Calculated properties

Q: What does HSE06//r²SCAN+rVV10 give for the reaction O(surface) + Cl2(g) → 2 Cl(surface) + 1/2 O2(g) on initially clean, siloxane-terminated α-quartz SiO2(0001) with 3.5 O/nm² replaced by Cl (2 Cl per O) (lateral cell area of 1.44 nm²) (remark: not checked against measurements; a rebuilt layer, which a real surface needn't reach)?
A: The average ΔE of reaction over the coverage range from zero to the present coverage is 0.37 eV.

Q: What does rev-vdW-DF2//r²SCAN+rVV10 give for the reaction O(surface) + 2 HCl(g) → 2 Cl(surface) + H2O(g) on rearranged, initially bare m-ZrO2(001) slab with O replaced at an areal density of 2.8 nm⁻² by 2 Cl per O (lateral cell area of 1.07 nm²) (remark: not checked against measurements; a rebuilt layer, which a real surface needn't reach)?
A: The average ΔE of reaction over the coverage range from zero to the present coverage is -1.71 eV and the ΔEr averaged over the coverage interval starting at 0.9 nm⁻² and ending at this coverage is -1.22 eV.

Q: What does rev-vdW-DF2//r²SCAN+rVV10 give for the reaction NH3(g) → N(surface) + 3/2 H2(g) on initially bare Nb(110), after adsorbing 9.8 N per nm² (0.92 nm² cell) (remark: r2SCAN+rVV10 missed its lab check; a rebuilt layer, which a real surface needn't reach)?
A: The average ΔE of reaction over the coverage range from zero to the present coverage is -1.81 eV.

Q: What does r²SCAN+rVV10 give for the reaction O(surface) + H2S(g) → S(surface) + H2O(g) on initially bare α-Al2O3(0001), after replacing 5.1 O per nm² by S (1.37 nm² cell) (remark: not checked against measurements; a rebuilt layer, which a real surface needn't reach)?
A: The average ΔE of reaction over the coverage range from zero to the present coverage is 0.67 eV and the ΔEr averaged over the coverage interval starting at 2.9 nm⁻² and ending at this coverage is 0.61 eV.

Q: What does r²SCAN+rVV10 give for the reaction O(g) → O(surface) on O-covered Pd(111) at a coverage of 7.6 O atoms/nm², starting from the clean surface (lateral cell area of 0.79 nm²) (remark: this method missed its lab check; a rebuilt layer, which a real surface needn't reach; its electronic state is in doubt; r2SCAN+rVV10's magnetism here may be an artefact)?
A: The average ΔE of reaction over the coverage range from zero to the present coverage is -3.95 eV.

Task: estimate the r²SCAN+rVV10 result for the reaction HCl(g) → HCl(surface, split or whole) on initially bare monoclinic HfO2 (-111) surface at a HCl coverage of 6.9 nm⁻² (lateral cell area of 1.31 nm²) (remark: not checked against measurements; a rebuilt layer, which a real surface needn't reach).
Answer: ΔEr averaged over the coverage interval starting at 5.3 nm⁻² and ending at this coverage -0.77 eV

Q: What does r²SCAN+rVV10 give for the reaction F(g) → F(surface) on silicon (111) surface, initially bare with a (2×2) adatom and rest-atom structure, with 5.2 × 10¹⁴ F atoms/cm² adsorbed (lateral cell area of 1.53 nm²) (remark: this method missed its lab check on metals; a rebuilt layer, which a real surface needn't reach)?
A: The average ΔE of reaction over the coverage range from zero to the present coverage is -5.65 eV.

Q: What does r²SCAN+rVV10 give for the reaction 1/2 Br2(g) → Br(surface) on Br-covered Mo(100) at a coverage of 10.1 Br atoms/nm², starting from the clean surface (lateral cell area of 0.79 nm²) (remark: this method missed its lab check; r2SCAN+rVV10's magnetism here may be an artefact)?
A: The average ΔE of reaction over the coverage range from zero to the present coverage is -2.65 eV and the ΔEr averaged over the coverage interval starting at 7.6 nm⁻² and ending at this coverage is -1.48 eV.

Q: What does r²SCAN+rVV10 give for the reaction Br(g) → Br(surface) on Br-covered Ag(111) at a coverage of 1.2 Br atoms/nm², starting from the clean surface (lateral cell area of 0.86 nm²) (remark: this method missed its lab check)?
A: The average ΔE of reaction over the coverage range from zero to the present coverage is -3.13 eV.

Q: What does RPBE//r²SCAN+rVV10 give for the reaction H2O(g) → O(surface) + H2(g) on Ge(100)-(2×1):H (one H per dimer atom) with 0.8 O per nm² adsorbed (lateral cell area of 1.28 nm²) (remark: r2SCAN+rVV10 missed its lab check on metals)?
A: The average ΔE of reaction over the coverage range from zero to the present coverage is 0.15 eV.

Q: What does RPBE//r²SCAN+rVV10 give for the reaction N(surface) + 3/2 F2(g) → 3 F(surface) + 1/2 N2(g) on GaN(10-10) with one F on each top Ga and one H on each top N, after 6.1 N per nm² are each replaced by 3 F (lateral cell area of 0.99 nm²) (remark: not checked against measurements)?
A: The average ΔE of reaction over the coverage range from zero to the present coverage is -8.33 eV.

Task: estimate the RPBE//r²SCAN+rVV10 result for the reaction O(g) → O(surface) on 4H-SiC(000-1) with one H on each top C atom, after adsorbing 6.1 O per nm² (lateral cell area of 0.98 nm²) (remark: r2SCAN+rVV10 missed its lab check on metals; a rebuilt layer, which a real surface needn't reach; on the hexagonally stacked one of this polytype's two terraces; this coverage is unstable against its neighbours, or a lower structure was missed).
Answer: average ΔE of reaction over the coverage range from zero to the present coverage -4.91 eV

Task: estimate the r²SCAN+rVV10 result for the reaction 1/2 H2(g) → H(surface) on H-covered Ir(111) at a coverage of 15.7 H atoms/nm², starting from the clean surface (lateral cell area of 0.76 nm²) (remark: this method missed its lab check).
Answer: average ΔE of reaction over the coverage range from zero to the present coverage -0.56 eV and ΔEr averaged over the coverage interval starting at 11.8 nm⁻² and ending at this coverage -0.53 eV

Task: estimate the r²SCAN+rVV10 result for the reaction H(g) → H(surface) on H-covered Rh(100) at a coverage of 0.9 H atoms/nm², starting from the clean surface (lateral cell area of 1.15 nm²) (remark: this method missed its lab check; its electronic state is in doubt).
Answer: average ΔE of reaction over the coverage range from zero to the present coverage -2.98 eV

Q: What does RPBE//r²SCAN+rVV10 give for the reaction H2S(g) → S(surface) + H2(g) on S adsorbed on clean ZrN(100), coverage 7.2 nm⁻² (lateral cell area of 0.84 nm²) (remark: not checked against measurements; a rebuilt layer, which a real surface needn't reach; the slab may be too thin)?
A: The average ΔE of reaction over the coverage range from zero to the present coverage is -1.16 eV.

Task: estimate the RPBE//r²SCAN+rVV10 result for the reaction O(surface) + 2 HF(g) → 2 F(surface) + H2O(g) on initially bare (110) surface of rutile GeO2 after exchanging 0.9 oxygen atoms per square nanometer for 2 fluorine atoms apiece (lateral cell area of 1.07 nm²) (remark: not checked against measurements; sensitive to the slab's thickness).
Answer: average ΔE of reaction over the coverage range from zero to the present coverage -1.01 eV

Q: What does RPBE//r²SCAN+rVV10 give for the reaction 1/2 I2(g) → I(surface) on I-covered Au(100) at a coverage of 5.9 I atoms/nm², starting from the clean surface (lateral cell area of 1.34 nm²) (remark: r2SCAN+rVV10 missed its lab check)?
A: The average ΔE of reaction over the coverage range from zero to the present coverage is -0.56 eV and the ΔEr averaged over the coverage interval starting at 3.0 nm⁻² and ending at this coverage is -0.39 eV.

Task: estimate the RPBE//r²SCAN+rVV10 result for the reaction O(surface) + 2 HF(g) → 2 F(surface) + H2O(g) on rearranged fluorinated wurtzite ZnO(10-10) with surface F, after 4.5 O/nm² are each replaced by 2 F (lateral cell area of 1.34 nm²) (remark: not checked against measurements; a rebuilt layer, which a real surface needn't reach).
Answer: average ΔE of reaction over the coverage range from zero to the present coverage -0.26 eV and ΔEr averaged over the coverage interval starting at 3.0 nm⁻² and ending at this coverage -0.24 eV

Q: What does r²SCAN+rVV10 give for the reaction S(g) → S(surface) on initially bare Ru(10-10), after adsorbing 6.5 S per nm² (0.92 nm² cell) (remark: this method missed its lab check; r2SCAN+rVV10's magnetism here may be an artefact)?
A: The average ΔE of reaction over the coverage range from zero to the present coverage is -5.96 eV.

Task: estimate the RPBE//r²SCAN+rVV10 result for the reaction OH(surface) + 1/2 Br2(g) → Br(surface) + 1/2 O2(g) + 1/2 H2(g) on Br-exchanged β-Si3N4(0001) (initially 6.0 OH and 6.0 NH per nm², 0.7 OH per nm² replaced by Br) (lateral cell area of 1.50 nm²) (remark: not checked against measurements; the starting surface has a lower form).
Answer: average ΔE of reaction over the coverage range from zero to the present coverage 2.27 eV

Task: estimate the r²SCAN+rVV10 result for the reaction F(g) → F(surface) on W(110)-(2×1)-O (0.5 ML, threefold hollow sites) after adsorption of 10.6 F atoms/nm² (lateral cell area of 1.13 nm²) (remark: this method missed its lab check; a rebuilt layer, which a real surface needn't reach).
Answer: average ΔE of reaction over the coverage range from zero to the present coverage -4.60 eV

Task: estimate the RPA@PBEsol//r²SCAN+rVV10 result for the reaction H2O(g) → O(surface) + H2(g) on O adsorbed on clean GaAs(110), coverage 0.7 nm⁻² (lateral cell area of 1.35 nm²) (remark: r2SCAN+rVV10 missed its lab check on metals; a rebuilt layer, which a real surface needn't reach).
Answer: average ΔE of reaction over the coverage range from zero to the present coverage 0.78 eV

Task: estimate the r²SCAN+rVV10 result for the reaction O(surface) + H2S(g) → S(surface) + H2O(g) on initially bare MgO(100) with 0.7 × 10¹⁴ O cm⁻² replaced by S (lateral cell area of 1.41 nm²) (remark: not checked against measurements).
Answer: average ΔE of reaction over the coverage range from zero to the present coverage 0.15 eV